When an O atom (of a hydroxyl; neighbours Zn at 2.00 Å (which has 5 O), Zn at 2.05 Å (4 O), In at 2.21 Å (5 O); H at 1.001 Å; 1.0 Å from the defect) at interstitial H (charge +1; as a hydroxyl; nearest metals Zn at 2.4 Å, Zn at 2.4 Å, In at 2.5 Å, Ga at 2.6 Å and Ga at 2.9 Å) in a-InGaZnO₄ (cooling rate 3 K/ps) (1 eV smearing, energy calibration from the experimental ZnO peak position) is calculated with r2SCAN with a full core hole (remark: such values missed their lab check; a learned potential made the glass; includes a lasting rearrangement of the glass), the onset of the O K-edge absorption (where the cross-section reaches 0.25 Mb) is 533.95 eV, the centroid of the O K-edge absorption (over 528 to 548 eV) is 539.45 eV, the peak energy of the O K-edge absorption (1st of 3 peaks) is 538.0 eV, the peak energy of the O K-edge absorption (2nd of 3 peaks) is 543.4 eV and the peak energy of the O K-edge absorption (3rd of 3 peaks) is 546.7 eV.